Calculated properties

At the r2SCAN level, Rb3Cd2SnF9 (P-3m1) shows an electron band mass of 0.52 m₀.